We ran DFT-r2SCAN on the (010) surface plane of ordered Mg0.25Zn0.75S (Cm, #8) (t_film = 7.7 Å) and found that its E_vac − E_CBM is 3.13 eV.
When W4NbMoGe4Si8 (Amm2, #38) is calculated with DFT-r2SCAN, the ρ_calc is 9.389 g/cc, the mean nearest-neighbour (NN) spacing is 2.624 Å, the cell parameter a is 4.609 Å, the unit-cell parameter b is 7.991 Å, the lattice parameter c is 13.82 Å and the mean Mo–neighbor distance (10 nearest neighbors) is 2.650 Å.
We ran GAM on a (010)-oriented film of Ba4Ag2N (slab thickness of about 12 Å, surface indexed in the ordered cell) and found that its near-Fermi-level density of states (DOS, window half-width ≈ 0.2 eV) is 0.909 states/eV per atom.
We ran DD-PBE0 on copper at the tellurium position (6-fold site) in Te4O9 (R-3, #148) (on 1 of 8 sublattice sites) (remark: doubtful: the run may have ended in a false, metastable or unconverged electronic or spin state) and found that its computed largest gap near E_F is 2.221 eV, its computed ε(lowest unoccupied) − ε(highest occupied) is 0.000 eV, its net spin magnetic moment per cell is 0.000 μ_B and its maximum spin magnetic moment on a single atom is 0.000 μ_B.
When the (11-20) surface plane of YScPd4Sn2 (R-3m, #166) (t_film = 6.9 Å) is calculated with DFT-PBEsol, the computed band gap is 0.00 eV.
When ordered CrSn0.5Si1.5 (C2, #5) is calculated with DFT-PBEsol, the volume is 13.4 Å3/atom.
When gadolinium at the titanium position (6-fold site) in titanium monoxide (P-62m, #189) (on 1 of 18 sublattice sites) is calculated with HSE12, the net spin magnetic moment per cell is 6.715 μ_B and the maximum spin magnetic moment on a single atom is 6.940 μ_B.
We ran DSH on nitrogen at the phosphorus position (site 3 of 3) in In3Al2P3Sb2 (Cm, #8) (on 1 of 9 sublattice sites) and found that its computed largest gap near E_F is 0.726 eV and its computed ε(lowest unoccupied) − ε(highest occupied) is 0.726 eV.
We ran DFT-HSE06 on the (11-20) surface plane of SrSn2Ge2 (P-3m1, #164) (t_film = 9.6 Å) and found that its computed band gap is 0.00 eV.
We ran MACE-MPA-0+D3(BJ) (machine-learned potential) on the (010) surface plane of ZrTi2GeO8 (Cmm2, #35) (t_film = 9.9 Å) and found that its surface energy γ is 1.16 J/m^2.
When SnGeSeTe (R3m) is calculated with SevenNet-l3i5 (machine-learned potential), the polycrystalline shear modulus in the Voigt-Reuss-Hill approximation is 14.58 GPa, the aggregate Young's modulus Y (VRH) is 38.19 GPa, the stiffness matrix element C11 is 67.98 GPa, the stiffness matrix element C12 is 23.97 GPa, the stiffness matrix element C13 is 25.20 GPa and the stiffness matrix element C33 is 34.45 GPa.
We ran DFT-r2SCAN on MnCrGa (Fmm2, #42) and found that its computed band gap is 0.00 eV.
We ran DFT-HSE06 on Rh6Zn5B (Immm, #71) (remark: doubtful: it includes the strain energy of another functional's geometry) and found that its formation energy is -0.47 eV atom⁻¹.
When a neutral In interstitial in In5Ga3As5Sb3 (Cm) (48-atom cell, from the pure elements) is calculated with PET-OMat-S (machine-learned potential), the ΔE_f is 1.62 eV.
We ran r2SCAN+D3(BJ)-ATM on the (10-10) surface plane of LiSnS2 (R-3m, #166) (t_film = 4.3 Å) (remark: doubtful: a label or description may not fit the structure that was computed) and found that its ionization energy is 5.79 eV.
We ran DFT-PBEsol on bismuth at the zirconium position in Y5Zr3N8 (R-3m, #166) (on 1 of 6 sublattice sites) and found that its near-Fermi-level density of states (DOS, window half-width ≈ 0.4 eV) is 0.182 states/eV per atom.